DFT results

According to rVV10, phosphorus at the sulfur position (1-fold site) in BiSbOS2 (P4/nmm) (12.5% P) has a calculated energy of the lowest unoccupied state relative to the highest occupied state of 0.000 eV.
According to DSH, a neutral phosphorus vacancy defect (site 1 of 3) in Al7P6As (Imm2) (28-atom cell) has a calculated energy of the lowest unoccupied state relative to the highest occupied state of 0.000 eV.